According to DFT (PBEsol), AlGaP2 (space group Pmc21) has an orientationally averaged effective hole mass (harmonic average) of 0.344 mₑ.
At the MS2 level, AlAs2GaIn2P2 (space group Pm) (superlattice period 1 + 1) shows an orientationally averaged effective hole mass (harmonic average) of 0.143 mₑ.
According to DFT (r2SCAN), CsCl-type RbBr (space group Pm-3m) (remark: doubtful) has an orientationally averaged effective hole mass (harmonic average) of 1.225 mₑ.
At the PBE+D3(BJ) level, AlGaIn2SSe3 (space group P3m1) (superlattice period 2 + 2) shows an orientationally averaged effective hole mass (harmonic average) of 0.281 mₑ.
At the mBJ level, hexagonal lutetium(III) oxide shows an orientationally averaged effective hole mass (harmonic average) of 1.024 mₑ.
At the RPBE level, AlBi2O6Sc (space group R3) (superlattice period 1 + 1) (remark: doubtful) shows an orientationally averaged effective hole mass (harmonic average) of 2.041 mₑ.
At the revPBE+D3(BJ) level, strontium sulphite (space group P21/m) shows an orientationally averaged effective hole mass (harmonic average) of 2.236 mₑ.
At the MS2 level, As2LiNaSe4 (space group Cm) (superlattice period 1 + 1) (remark: doubtful) shows an orientationally averaged effective hole mass (harmonic average) of 0.536 mₑ.
At the DFT (PBEsol) level, O6Sr2TiZr (space group P4/mmm) (superlattice period 2 + 2) (remark: doubtful) shows an orientationally averaged effective hole mass (harmonic average) of 1.351 mₑ.
At the DFT (PBEsol) level, HgPbSe2 (space group P3m1) shows an orientationally averaged effective hole mass (harmonic average) of 0.513 mₑ.
At the DFT (PBEsol) level, smithsonite (zinc(II) carbonate) (space group R-3c) shows an orientationally averaged effective hole mass (harmonic average) of 1.653 mₑ.
According to GLLB-SC, SSe3Zr2 (space group P3m1) has an orientationally averaged effective hole mass (harmonic average) of 0.311 mₑ.
According to rev-vdW-DF2, GeC (space group P-6m2) (remark: doubtful) has an orientationally averaged effective hole mass (harmonic average) of 0.521 mₑ.
According to DFT (LDA), KGeSb (space group P63mc) (remark: doubtful: the gap is so narrow that the bands may be inverted) has an orientationally averaged effective hole mass (harmonic average) of 0.206 mₑ.
According to DFT (PBEsol), Cd2MgS2Se2Zn (space group P3m1) (superlattice period 1 + 1) has an orientationally averaged effective hole mass (harmonic average) of 0.342 mₑ.
At the DFT (PBEsol) level, CsLuSSe (space group P21/m) (superlattice period 2 + 2) shows an orientationally averaged effective hole mass (harmonic average) of 0.435 mₑ.